Calculated properties

SrZnNi(PO₄)₂ in P1̄, (001)-oriented surface, terminated by Sr over O | r2SCAN+U | surface energy σ: 0.8 J m⁻²
diamond cubic Si in Fd3̄m, Coᵢ-In_Si associate | hybrid DFT (HSE06) (remark: shallow levels aren't counted) | q (only stable state): 0 e
ordered Zr₁.₅Ti₀.₅Cu in P4mm, Zr vacancy (V_Zr) diffusion, path: the easiest | r2SCAN on a learned potential's paths | E_mig: 0.60 eV
anti-K2NiF4-type Sr₄P₂O, (001)-oriented surface, terminated by Sr over P, from the bulk band edges | hybrid DFT (HSE06) | ionisation energy: 3.7 eV